Computed values

hcp metallic lead (P63/mmc), (0001) surface, film 11.7 angstroms in thickness by WC -> work function 3.76 eV; vs experimental value: Pb (fcc, Fm-3m): work function = 4.25 eV (photoelectric emission)
rhombohedral ordered Cd0.8Zn0.2Te (R3m), (11-20) surface, film 4.5 angstroms in thickness by DFT (r2SCAN) -> surface energy 0.22 J/m2
Co2Ni2Cu (Immm), (001) surface, 18.6 Å film by DFT (PBEsol) -> density of states within about 0.2 eV of the Fermi level 1.154 states/eV per atom, spin polarisation near the Fermi level -71.21 %, largest spin moment on one atom 1.852 μB
C40 tantalum disilicide, (0001) surface, film 8.7 angstroms in thickness by DFT (PBEsol) -> surface energy 2.61 J/m2
orthorhombic ordered WS1.5Se0.5 (Pmm2), rhenium substitutional on tungsten (Re_W) (site 3 of 4), substitution level 1/8 by r²SCAN+D3(BJ) -> computed widest gap near the Fermi level 0.606 eV, computed gap between filled and empty levels 0.000 eV
w-boron nitride, (10-10) surface, film 11.1 angstroms in thickness by HSE06@PBE -> computed band gap 5.30 eV; vs experimental value: bulk BN (hexagonal, P63/mmc): band gap = 6.4 eV (approximate)
hexagonal WZrSb2Cl2 (P-6m2) by vdW-DF2 -> density of states within about 0.4 eV of the Fermi level 0.440 states/eV per atom
orthorhombic Nb2WVO8 (Cmm2), (010) surface, film 3.4 angstroms in thickness by DFT (r2SCAN) (remark: not the ground state) -> work function 4.81 eV
monoclinic NaCr2S4 (P2/m), (110) surface, film 11.9 angstroms in thickness by DFT (PBE) -> mean distance to the nearest neighbour 2.382 Å, distance between the film's outermost nuclei 10.93 Å, shortest distance between two atoms 2.195 Å
hexagonal ZrWC2 (P-6m2) by PET-OMAD-S (machine-learned potential) -> volume 11.6 Å³/atom
MgO (F-43m), (110) surface, 9.8 Å film by AM05 -> computed smallest direct gap 3.089 eV; vs experimental value: bulk MgO (Fm-3m): band gap = 7.67 eV (ground-state structure, not zinc-blende)
monoclinic ordered In0.625Ga0.375P0.5Sb0.5 (Pm) by MACE-MPA-0 (machine-learned potential) -> shear modulus (Hill average) 23.18 GPa, Young's modulus (Hill average) 60.75 GPa, highest zone-centre vibration of the computed cell 327.1 cm⁻¹, energy of mixing from In2PSb and Ga2PSb in the R3m structure 2.294 meV/atom, Poisson's ratio (Hill average) 0.311, Vickers hardness (empirical estimate) 3.500 GPa